compound, space group, system, theory, result, lab value
Li2Si, R-3m, -, r2SCAN+rVV10, density 1.39 g/cm³; energy above competing phases 39 meV/atom; cohesive energy 2.92 eV/atom; states at Fermi level 0.17 per eV per atom, Li2Si (C2/m): density = 1.364 g/cm³
AgC5N6H3, P2_1/c, -, r2SCAN+D4, density 2.72 g/cm³; energy above competing phases 316 meV/atom, -
CsHfO(BO3), P-62m, -, r²SCAN, density 6.21 g/cm³; energy above competing phases 47 meV/atom; cohesive energy 6.49 eV/atom, -
MgPdAl, P-62m, -, r²SCAN, density 5.37 g/cm³; energy above competing phases 69 meV/atom; cohesive energy 3.73 eV/atom; states at Fermi level 0.33 per eV per atom, -
CaInI3, Cmcm, -, r2SCAN+rVV10, density 4.59 g/cm³; energy above competing phases 15 meV/atom; cohesive energy 3.15 eV/atom, -
UScC2, R-3m, -, r²SCAN, density 8.81 g/cm³; energy above competing phases 14 meV/atom; cohesive energy 6.66 eV/atom; states at Fermi level 0.36 per eV per atom, -
Ba2AuH4, I4/mmm, -, r²SCAN, density 5.99 g/cm³; energy above competing phases 19 meV/atom; cohesive energy 2.97 eV/atom; states at Fermi level 0.21 per eV per atom, -
BaWO2F4, Cm, -, r²SCAN, density 5.96 g/cm³; energy above competing phases 9 meV/atom; cohesive energy 5.65 eV/atom, -
LaAgNb4O12, Pmc2_1, -, r²SCAN, density 5.51 g/cm³; energy above competing phases 33 meV/atom; cohesive energy 6.52 eV/atom, -
NaNH2, C2/m, -, r2SCAN+rVV10, density 1.79 g/cm³; energy above competing phases 44 meV/atom; cohesive energy 3.04 eV/atom, NaNH2 (Fddd): density = 1.39 g/cm³ (298 K)
Li2BeCl4, Pmn21, -, r²SCAN, density 1.81 g/cm³; energy above competing phases 7 meV/atom, -
Nb3CAs, Cmcm, -, r²SCAN, density 8.18 g/cm³; cohesive energy 6.63 eV/atom; states at Fermi level 0.444 per eV per atom, -
Y2InAl, Fm-3m, -, r²SCAN, density 5.31 g/cm³; energy above competing phases 84 meV/atom; cohesive energy 4.06 eV/atom; states at Fermi level 0.41 per eV per atom, -
Cs2AgGeBr2Cl4, I4/mmm, -, r2SCAN+rVV10, density 4.36 g/cm³; energy above competing phases 18 meV/atom; cohesive energy 3.13 eV/atom; states at Fermi level 0.13 per eV per atom, -
NaCuTiS3, Cmcm, -, r2SCAN+rVV10, density 3.61 g/cm³; energy above competing phases 22 meV/atom; cohesive energy 4.47 eV/atom, -
KYCdTe3, P6_3mc, -, r2SCAN+rVV10, density 4.93 g/cm³; energy above competing phases 25 meV/atom; cohesive energy 3.61 eV/atom, -
PbCl4, C2/c, -, r2SCAN+rVV10, density 3.93 g/cm³; energy above competing phases 109 meV/atom; cohesive energy 2.52 eV/atom, -
La2Al2I, P-6m2, -, r2SCAN+rVV10, density 5.18 g/cm³; energy above competing phases 6 meV/atom; cohesive energy 4.41 eV/atom; states at Fermi level 0.46 per eV per atom, -
RbBSe2, C2/c, -, r2SCAN+rVV10, density 4.01 g/cm³; energy above competing phases 30 meV/atom; cohesive energy 3.88 eV/atom, -
Li2BAsO4, Pc, -, GGA-PBEsol, density 2.33 g/cm³, -
Zr3GeO8, I-42m, -, r²SCAN, density 5.97 g/cm³; energy above competing phases 2 meV/atom; cohesive energy 6.91 eV/atom, -
MgTiO(PO4)F, Pna2_1, non-spin-polarized, r²SCAN, density 3.44 g/cm³; cohesive energy 5.76 eV/atom, -
Pt3Bi4Te2, P31m, -, optB86b-vdW, density 11.65 g/cm³; energy above competing phases 17 meV/atom; states at Fermi level 0.42 per eV per atom, -
AgAlI4, I4_1/a, -, r2SCAN+rVV10, density 4.68 g/cm³; energy above competing phases -28 meV/atom; cohesive energy 2.73 eV/atom, -